Computed values

| Compound | Symmetry | Case | Method | Remark | Result | lab value |
|---|---|---|---|---|---|---|
| RhTeBr | P3m1 | sheet, 3L | HSE06+D3(BJ) | - | calculated minimum direct band gap 1.395 eV | - |
| CsLuTe<sub>2</sub> | R-3m | (11-20) face, 4.4 Å slab | hybrid DFT (HSE06) | - | calculated minimum direct band gap 2.970 eV | - |
| Na2PdSe2 | Cmc21 | (100) surface, 3.7 Å film | hybrid DFT (HSE06) | - | calculated minimum direct band gap 2.059 eV | - |
| CaThBr<sub>6</sub> | Pmma | sheet, 1 monolayer | HSE06+D3(BJ) | doubtful: a label or description may not fit the structure that was computed | calculated minimum direct band gap 3.274 eV | - |
| MgAgCl<sub>3</sub> | P-31m | (10-10) face, 17.0 Å slab | DFT (r2SCAN) | - | calculated minimum direct band gap 3.578 eV | - |
| SrCrO<sub>4</sub> | I4<sub>1</sub>/a | (001) face, 9.2 Å slab | MS1 | - | calculated minimum direct band gap 2.822 eV | - |
| ordered Ba<sub>0.5</sub>Sr<sub>0.5</sub>Te | R-3m | (11-20) face, 9.6 Å slab | hybrid DFT (HSE06) | - | calculated minimum direct band gap 2.561 eV | - |
| Ga<sub>2</sub>BAs<sub>2</sub>Sb | Imm2 | - | hybrid DFT (HSE06) | - | calculated minimum direct band gap 1.741 eV | - |
| MgZn3SeTe3 | Cm | (010) surface, 4.3 Å film | HISS | - | calculated minimum direct band gap 3.893 eV | - |
| Cd<sub>6</sub>Se<sub>5</sub>Te | P31m | (10-10) face, 13.1 Å slab | hybrid DFT (HSE06) | - | calculated minimum direct band gap 2.129 eV | - |
| Pb3SSeTe | C2/m | - | hybrid DFT (HSE06) | - | calculated minimum direct band gap 0.778 eV | - |
| GeO | Pmn21 | sheet, 1 layer | hybrid DFT (HSE06) | - | calculated minimum direct band gap 3.916 eV | - |
| zinc-blende CdSe | - | - | PBE0@PBE | - | calculated minimum direct band gap 2.072 eV | band gap = 1.67 eV (zincblende) |
| Hf<sub>4</sub>SnS<sub>10</sub> | C2/m | sheet, 1 monolayer | HSE06+D3 | - | calculated minimum direct band gap 2.265 eV | - |
| Cs<sub>2</sub>Ga<sub>2</sub>As<sub>2</sub>O | C2/m | (110) face, 11.4 Å slab | hybrid DFT (HSE06) | - | calculated minimum direct band gap 1.980 eV | - |
| ordered In<sub>0.4</sub>Al<sub>0.6</sub>P<sub>0.4</sub>As<sub>0.6</sub> | C2 | - | HISS | - | calculated minimum direct band gap 2.610 eV; harmonic average of the effective mass of holes over crystal directions 0.278 m0 | - |
| MgHg<sub>2</sub>Te<sub>3</sub> | Cc | - | hybrid DFT (HSE06) | - | calculated minimum direct band gap 0.997 eV; harmonic average of the effective mass of holes over crystal directions 0.190 m0 | - |
| SrGaBi | Pnma | (010) face, 9.7 Å slab | hybrid DFT (HSE06) | - | calculated minimum direct band gap 0.283 eV | - |
| Ba<sub>3</sub>AlN<sub>3</sub> | P6<sub>3</sub>/m | - | DFT (r2SCAN) | - | calculated minimum direct band gap 0.650 eV | - |
| CdSbI | P2<sub>1</sub>/m | sheet, 1 monolayer | HISS+SOC | - | calculated minimum direct band gap 1.190 eV | - |
| Rb<sub>2</sub>AgRhCl<sub>6</sub> | - | (10-10) film, about 12 Å thick, orientation given in the ordered crystal's axes, with cesium in place of the outermost rubidium | mBEEF | - | calculated minimum direct band gap 1.992 eV | - |
| SnAs | R3m | sheet, 3 layers | HSE06+D3(BJ) | - | calculated minimum direct band gap 0.896 eV | - |
| Fr2ScInCl6 | Fm-3m | (110) surface, 15.4 Å film | HSEsol | - | calculated minimum direct band gap 4.060 eV | - |
| NaAcTe<sub>2</sub> | R-3m | (11-20) face, 7.1 Å slab | DFT-PBEsol | - | calculated minimum direct band gap 1.040 eV | - |